compound & symmetry & case & method & remark & result \\
\hline
Fe3MoO12Sr4 & P4/mmm, no. 123 & -3% [100] uniaxial strain & PBEsol & - & cell volume per atom 11.3 Å³/atom \\
CGeSi2 & Cm, no. 8 & +1.2% [010]/[001] shear strain & PBEsol & - & computed electronic band gap 0.00 eV \\
cubic BN & - & at 3 GPa & PBE & - & m_h* (harmonic average over directions) 0.522 m_e \\
BaSrHf2O6 & P4/mmm & +2% uniaxial strain along [001] & PBEsol & doubtful & m_h* (harmonic average over directions) 1.236 m_e \\